DFT results

Q: What does transition-state theory on rev-vdW-DF2//r2SCAN+rVV10 give for MoO2Br2 adsorbed on W (110), bare (surface cell area 1.13 nm²) (remark: this method missed its lab check on desorption; a lower, reacted state exists)?
A: The Arrhenius desorption activation energy of the intact molecule at 250 °C is 4.93 eV, the log10 k_des (k_des in s⁻¹) for desorption of the intact molecule at 150 °C is -40.3, the log10 k_des (k_des in s⁻¹) for desorption of the intact molecule at 250 °C is -29.1, the log10 k_des (k_des in s⁻¹) for desorption of the intact molecule at 350 °C is -21.5 and the log10 k_des (k_des in s⁻¹) for desorption of the intact molecule at 450 °C is -16.0.

Q: What does transition-state theory on HSE06-D3(BJ)//r2SCAN+rVV10 give for tetraisopropoxohafnium adsorbed on a full inhibitor layer of bis(dimethylamino)dimethylsilane (bound by SiMe2(NMe2)2 + H* → SiC4H12N* + C2H7N; 1.7 per nm²), less one molecule per cell, on amorphous HfO2 surface with an OH density of 6.7 nm⁻² (surface cell area 1.19 nm²) (remark: not checked against measurements; crowded by its periodic images; one patch of a glass that a learned potential made; with estimated vibrations)?
A: The Arrhenius desorption activation energy of the intact molecule at 250 °C is 1.96 eV, the log10 k_des (k_des in s⁻¹) for desorption of the intact molecule at 150 °C is 0.5, the log10 k_des (k_des in s⁻¹) for desorption of the intact molecule at 250 °C is 5.0 and the log10 k_des (k_des in s⁻¹) for desorption of the intact molecule at 350 °C is 8.0.

Task: estimate the transition-state theory on r2SCAN+rVV10 result for bis(ethylcyclopentadienyl)ruthenium adsorbed on a full inhibitor layer of benzoic acid (bound by PhCOOH → C7H5O2* + ½ H2; 1.9 per nm²), less one molecule per cell, on bare Ru(0001) (1.57 nm² cell) (remark: not checked against measurements; the inhibitors move aside, over an unknown barrier; with estimated vibrations).
Answer: Arrhenius desorption activation energy of the intact molecule at 250 °C 2.78 eV, log₁₀ of the Arrhenius prefactor for desorption of the intact molecule, in s⁻¹, at 250 °C 18.5, log10 k_des (k_des in s⁻¹) for desorption of the intact molecule at 150 °C -14.7, log10 k_des (k_des in s⁻¹) for desorption of the intact molecule at 250 °C -8.3 and log10 k_des (k_des in s⁻¹) for desorption of the intact molecule at 350 °C -4.0

Task: estimate the transition-state theory on ωB97M-V//r2SCAN+rVV10 result for bis(cyclopentadienyl)nickel adsorbed on amorphous SiO2 surface with an OH density of 4.1 nm⁻² (surface cell area 1.45 nm²) (remark: not checked against measurements; one patch of a glass that a learned potential made; the slab has a lower form).
Answer: Arrhenius desorption activation energy of the intact molecule at 250 °C 0.77 eV, log10 k_des (k_des in s⁻¹) for desorption of the intact molecule at 150 °C 7.2, log10 k_des (k_des in s⁻¹) for desorption of the intact molecule at 250 °C 8.9, log10 k_des (k_des in s⁻¹) for desorption of the intact molecule at 350 °C 10.1 and log10 k_des (k_des in s⁻¹) for desorption of the intact molecule at 450 °C 10.9

Q: What does transition-state theory on r2SCAN+rVV10 give for MoCl5 adsorbed on a full inhibitor layer of isopropanol (bound by iPrOH → C3H7O* + ½ H2; 5.0 per nm²) on bare TiN(100) (1.78 nm² cell) (remark: not checked against measurements; each molecule is taken to wait as the bound ion; the adsorbed precursor is ionized, so this holds only at about one per cell; with estimated vibrations)?
A: The Arrhenius desorption activation energy of the intact molecule at 400 °C is 2.00 eV, the log₁₀ of the Arrhenius prefactor for desorption of the intact molecule, in s⁻¹, at 400 °C is 16.8, the log10 k_des (k_des in s⁻¹) for desorption of the intact molecule at 250 °C is -2.5, the log10 k_des (k_des in s⁻¹) for desorption of the intact molecule at 400 °C is 1.9 and the log10 k_des (k_des in s⁻¹) for desorption of the intact molecule at 550 °C is 4.6.